With HSE06 ΔSCF on r2SCAN+rVV10 geometries, we obtain for a surface Zn atom (bonded to 3 O; 1.5 Å below the adsorbate-free surface's top heavy atom) beside intact adsorbed Si2H6 on hydroxylated wurtzite ZnO(0001) with a bridging OH density of 5.6 × 10¹⁴ cm⁻² (adsorption density 0.92 nm⁻²) (remark: its lab check passed, but had no case like this; the slab has an unscreened polarization field; the slab's own field lowers the top's lines by roughly 0.2 eV against the substrate's; at best metastable, as a reacted form is lower; a bond of the surface opens) a core-level Zn 2p3/2 binding-energy shift (relative to the substrate's own line) of 0.53 eV.